According to optB86b-vdW on r²SCAN geometries, a palladium-for-tungsten substitution in WSi₂ (tungsten disilicide) (I4/mmm) (remark: not checked against measurements; may not be converged with the cell's size) has a dissolution energy of Pd with elemental bulk Pd and W as reference states of 1.75 eV. At the TASK on r²SCAN geometries level, InGaZnO₄ (R3m) containing 1.4×10²¹ cm⁻³ of Sc_Ga defects (11.1% of Ga sites) (Ga and Zn on separate crystal planes, periodically arranged neutral dopants, cell fixed to the undoped r2SCAN one, spin-orbit interaction omitted) (remark: not checked against measurements) shows a ΔE_VBM (doped minus undoped, host cores aligned) of 0.006 eV, a valence-band-edge spectral weight after doping of 99 %, an atom-projected weight of Sc at the valence band edge EV of 0.2 %, an energy shift of the bottom of the conduction band on doping, with the cores of the host atoms lined up of 0.139 eV, a spectral weight PKm(k) of the conduction band edge state of 96 % and a proportion of the CBM wavefunction residing on Sc of 0.7 %.